Computed values

## oxygen vacancy (V_O) close to the interface between amorphous Al2O3 and amorphous SiO2, 3.2 Å into the amorphous Al2O3 from interface 2, at a site bonded to 3 Al
DFT-HSE06 results
remark: one site in one model; shallow levels aren't counted; a lower structure may be missing
stable charge with the Fermi level at the VBM of amorphous Al2O3: 2 e
stable charge with the Fermi level at the CBM of amorphous Al2O3: 0.00 e